First-principles data

| Formula | Space group | Method | Result |
|---|---|---|---|
| tetragonal La2Co7O2S8 | P-4m2 | DFT (r2SCAN) | calculated least direct gap 0.77 eV |
| tetragonal Hf3Ta2N3 | I4/mmm | DFT (r2SCAN) | energy of formation -1.42 eV per atom |